Calculated properties

GeRhSnTe6V, 2D sheet by PET-OMat-S (machine-learned potential) (remark: doubtful: the cell and its end members may not have kept one structure) => enthalpy of mixing from the two-dimensional end members Ge2RhVTe6 and Sn2RhVTe6 of the same structure type 4.109 meV per atom